Computed values

PdPbS4 (space group P2/m) was studied in r²SCAN+D3(BJ) (remark: doubtful: it includes the strain energy of another functional's geometry), where its formation enthalpy equals -0.23 eV atom⁻¹.
trigonal CuScSe2 (space group P3m1) was studied in DD-RSH-CAM, where its calculated electronic band gap equals 1.67 eV.